intermetallic CoIn₈ (P-62m)
functional: DFT-r2SCAN
atomic volume: 23.5 A^3/atom

niobium tin sulfide (NbSn₂S₆) (C2/m), uniaxial [001] strain of -1.5%
functional: r2SCAN+D3(BJ)
DOS near EF (about ±0.2 eV): 0.207 states/eV per atom
energy relative to the unstrained structure: 0.627 meV atom⁻¹
uniaxial normal stress (compression negative): -0.510 GPa

AgLuOSe (P4/nmm)
functional: DFT-HSE06
computed bandgap: 1.97 eV

Hf2Ti4NiSb (Pm), +1.6% biaxial strain in the (100) plane, other dimensions held
functional: PBEsol+DMFT
long-time d-shell moment in the paramagnet (maximum over sites): 0.220 Bohr magnetons
instantaneous d-shell moment (maximum over sites): 1.681 Bohr magnetons
m*/m_band: 1.198

Ta2NbIr3In3 (Amm2)
functional: PET-MAD-S 1.6 (machine-learned potential)
atomic volume: 17.2 A^3/atom

intermetallic MoRh₃Al₂ (P4/mmm), uniaxial [001] strain of -1.5%
functional: DFT-r2SCAN
remark: doubtful: the average over energy may be far from the value at the Fermi level itself, and can even change the other way
DOS near EF (about ±0.2 eV): 0.312 states/eV per atom

strontium ruthenium iron oxide (Sr₂RuFeO₆) (C2/m), uniaxial strain ∥ [100]: +1%, transverse dimensions constant
functional: DFT-HSE06
average nearest-neighbor distance: 2.073 Å
d_min(O–first shell): 1.940 Å
longest O bond length in the first coordination shell: 2.013 Å

strontium indium oxide (SrIn₂O₄) (C2/m), constrained to the SrBi₂O₄ lattice
functional: r2SCAN+D3(BJ)
average nearest-neighbor distance: 2.169 Å
average of the 4 shortest interatomic distances from the In site: 2.212 Å